Formula, System, Method, Remark, "Apparent activation barrier, referenced to the gas-phase reactant [eV]"
reaction RuCp2* → Ru(cyclo[CCHCHCHCH])(Cp)* + H* on Ru(0001) precovered with 10.1 O per nm², slab cell with a surface area of 1.59 nm², optB88-vdW//rev-vdW-DF2, "the same calculation in rev-vdW-DF2 missed its lab check on clean surfaces' barriers; the barrier may be too low, as DFT didn't follow the whole path; any barrier to entering the layer is left out", -0.84